crystal; space group; system; functional; total energy per atom referenced to zero strain [meV per atom]; mean in-plane stress σ∥ (positive = tensile) [GPa]
Ba2Lu2O5; P4/mmm; -3% biaxial strain in the (001) plane; r2SCAN; 24.04; -7.525